Bi3MnNb12O36 (120) (#1)
functional: DFT-r2SCAN
remark: perhaps lowered by a distortion
surface energy: 1.0 J/m²

Sr4GeN4 (110) (#14)
functional: DFT-r2SCAN
surface energy: 0.9 J/m²

tetragonal PbTiO3 (P4mm), neutral Pb vacancy, Pb-rich
functional: DFT-r2SCAN
formation energy: 4.2 eV

Sn3O4 (#14), As_{Sn} defect
functional: the study of a defect (r2SCAN+rVV10, against HSE06's band edges)
ΔEf of the defect at midgap under optimal growth conditions for its formation: 1.24 eV

Ni8Al (#139), double counting: fixed, kelvin: 600
functional: r2SCAN+DMFT at 600 K with a fixed double counting, paramagnetic
paramagnetic DMFT band gap: 0.0 eV
largest persistent on-site moment along one axis in the paramagnetic DMFT solution: 0.19 μB

NbN (#189)
functional: DFT-r2SCAN
magnetization M: 0.0 μB per atom

Zr5O2N5 (#12), Cl_{i} defect
functional: DFT-r2SCAN
remark: with one O atom pushed out of its site, with the framework broken
binding energy (BE) of one additional Cl atom: -3.41 eV

Mg2ZnS3 (#9)
functional: r2SCAN+rVV10
magnetization M: 0.0 μB per atom

CuAl3As2Se2 (#115), face: (1 1 4)
functional: r2SCAN+rVV10, with faces that a learned potential relaxed and DFT didn't
nanoparticle formation energy ΔEf at a size of 5 nm, using slab models relaxed only with a machine-learned interatomic potential: -0.527 eV/atom

GdNi2Sn2 (001) (#129)
functional: DFT-r2SCAN
surface energy: 1.3 J/m²

Ni2HfSi (#62)
functional: DFT-PBEsol
E_form: -0.8 eV/atom

La2ZrO5 (#62)
functional: DFT-r2SCAN
incompressibility: 144 GPa

AlTa11N12 (R32)
functional: DFT (LDA)
magnetization M: 0.0 μB per atom

ordered Cd0.5Zn0.5Te (#122)
functional: derived from HSE06, and from the study of doping limits (r2SCAN+rVV10, against HSE06's band edges)
Fermi energy range ΔEF between the two doping limits: 2.24 eV

BaCeO3 (#62)
functional: DFT-r2SCAN
incompressibility: 120 GPa

PrTh3As4 (#65)
functional: r2SCAN+rVV10
shear modulus: 54 GPa
Young's modulus E: 137 GPa